First-principles data

Compound	Space group	Functional	Result
tetragonal AgCuGa2Se4	I-4	r2SCAN	average Bader charge of Ag 0.31 e; average Bader charge of Cu 0.44 e; average Bader charge of Ga 1.07 e; average Bader charge of Se -0.72 e
monoclinic Ca2NiC2	C2/c	r2SCAN	perceptual lightness L* 63; a* coordinate in CIELAB color space -4; CIELAB b* -4; chroma (C*_ab) 6